With HSE, we obtain for PtCrO4 (Cmmm, orthorhombic) a formation enthalpy of -1.2 eV atom⁻¹.
With r²SCAN, we obtain for LiBeAsO4 (I-4, tetragonal) a formation enthalpy of -2.1 eV atom⁻¹.
Calculations on PuSb3 (C2/m, monoclinic) with r²SCAN yield a formation enthalpy of -0.4 eV atom⁻¹.
Calculations on FeWO4Cl (P4/nmm, tetragonal) with r2SCAN+U+rVV10 yield a formation enthalpy of -1.8 eV atom⁻¹.